DFT results

BiAuNa2 (space group No. 63) by the RPA on formation and cohesion (on PBEsol's orbitals) => atomisation energy per atom within the random phase approximation (RPA) 2.35 eV per atom, RPA energy of formation ΔE_f -0.41 eV per atom
ZrTiB4 (space group P6/mmm) by the RPA on formation and cohesion (on PBEsol's orbitals) => atomisation energy per atom within the random phase approximation (RPA) 6.44 eV per atom
MnCa3Li5N6 (space group No. 11) by the RPA on formation and cohesion (on PBEsol's orbitals) => atomisation energy per atom within the random phase approximation (RPA) 3.53 eV per atom
B2 TiOs (space group Pm-3m) by the RPA on formation and cohesion (on PBEsol's orbitals) => atomisation energy per atom within the random phase approximation (RPA) 6.94 eV per atom
Sr2CaMoO6 (space group P21/c) by the RPA on formation and cohesion (on PBEsol's orbitals) => atomisation energy per atom within the random phase approximation (RPA) 5.37 eV per atom, RPA energy of formation ΔE_f -2.83 eV per atom
D022-Ga3Ti by the RPA on formation and cohesion (on PBEsol's orbitals) => atomisation energy per atom within the random phase approximation (RPA) 3.48 eV per atom
BiLi2Rb (space group No. 59) by the RPA on formation and cohesion (on PBEsol's orbitals) => atomisation energy per atom within the random phase approximation (RPA) 2.14 eV per atom, RPA energy of formation ΔE_f -0.59 eV per atom
hexagonal pentatitanium trisilicide by the RPA on formation and cohesion (on PBEsol's orbitals) => atomisation energy per atom within the random phase approximation (RPA) 5.10 eV per atom
cubic lithium cesium molybdate by the RPA on formation and cohesion (on PBEsol's orbitals) => atomisation energy per atom within the random phase approximation (RPA) 4.80 eV per atom, RPA energy of formation ΔE_f -2.20 eV per atom
SnHgBa (space group No. 194) by the RPA on formation and cohesion (on PBEsol's orbitals) => atomisation energy per atom within the random phase approximation (RPA) 2.40 eV per atom
Tl2Li (space group No. 139) by the RPA on formation and cohesion (on PBEsol's orbitals) => atomisation energy per atom within the random phase approximation (RPA) 2.04 eV per atom, RPA energy of formation ΔE_f -0.12 eV per atom
In4Pd5 (space group No. 164) by the RPA on formation and cohesion (on PBEsol's orbitals) => atomisation energy per atom within the random phase approximation (RPA) 3.56 eV per atom